First-principles data

With HSE12, we obtain for LaLuNSeF (space group C2/m) (remark: doubtful: it includes the strain energy of another functional's geometry) a mixing energy relative to La2NSeF and Lu2NSeF in the C2/m structure of 59.08 meV per atom.